The etch step (*Si)(*SiH)2SiH + H2(g) → (*SiH)2SiH2 + *SiH (H2 breaking the Si-Si back bond) on H-Si(110) surface with each top Si atom singly terminated (in-plane cell area of 1.25 nm²) was studied in r2SCAN+rVV10, where its ZPE correction to the activation energy from the adsorbed state equals 0.03 eV, its ΔE_ZPE of the transition state vs. separated reactants equals 0.06 eV, its zero-point energy correction to the adsorption energy prior to reaction equals 0.03 eV and its ZPE(product) − ZPE(separated reactants) equals 0.14 eV.

The reaction O-H* + SiMe3(NC4H8) → O-SiMe3* + pyrrolidine (first ligand exchange) on α-cristobalite SiO2(101) terminated by 4.9 non-geminal single silanol groups per nm² (surface supercell of 1.63 nm²) was studied in r2SCAN+rVV10, where its zero-point energy correction to the activation energy from the adsorbed state equals 0.04 eV, its ΔE_ZPE of the TS with respect to the separated reactants equals 0.04 eV, its ZPE correction to the adsorption energy of the unreacted adsorbed state equals 0.00 eV and its ZPE(separated products) − ZPE(separated reactants) equals 0.05 eV.

The reaction AsH2C(CH3)3(g) → AsHC(CH3)3* + H* (dissociative adsorption) at neighbouring atoms of two dimers in one row (bare Ge and bare Ge) on adsorbate-free Si(001)-(2×1) (surface supercell of 2.36 nm²) was studied in r2SCAN+rVV10, where its zero-point energy correction to the activation energy from the adsorbed state equals -0.11 eV, its ΔE_ZPE of the TS with respect to the separated reactants equals -0.08 eV and its ZPE correction to the adsorption energy of the unreacted adsorbed state equals 0.03 eV.